r2SCAN + spin-orbit coupling gives BaSrMgSbAs in Cmc2_1 a valence spin splitting of 8 meV, a valence spin splitting coefficient α of 0.44 eV Å, a conduction spin splitting of 0.00 meV and a conduction spin splitting coefficient α of 0.12 eV Å.

r2SCAN + spin-orbit coupling predicts that C7H13N3O5 in P2_1 has a valence spin splitting of 0.00 meV and a conduction spin splitting of 0.00 meV.